Computed values

C5H3Cl2HgI2N [C2/c, no. 15] by rVV10 -> mean electron effective mass 1.18 electron masses
ordered Cd0.25Hg0.25Zn0.5Te [Pm, no. 6], (001) biaxial strain, ε = +2.4% by HSE06 -> calculated band gap 0.96 eV
Ag2SnPbTe4 [Fmm2, no. 42] by r2SCAN -> calculated band gap 0.42 eV
LaBiGeN2O2 [P3m1, no. 156] by B3PW91 -> calculated smallest direct gap 3.122 eV
monoclinic CBr4 [C2/c], at 6 GPa by r2SCAN+D3(BJ) -> hole mass (harmonic mean over directions) 2.880 m_e
Rh3Ru5 [I-4m2, no. 119] by r2SCAN -> volume 13.6 Å³ per atom
PbHgSe2 [Pmc2_1, no. 26] by HSE06 -> density 6.936 g/cm³, mean distance to the nearest neighbour 2.716 Å, lattice constant a 4.354 Å, lattice constant b 9.214 Å, mean distance from the Hg site to its 4 nearest neighbours 2.687 Å
Ni5Co2Sn [I4/mmm, no. 139], pressure: 10 GPa by r2SCAN -> net magnetic moment 0.74 μB per atom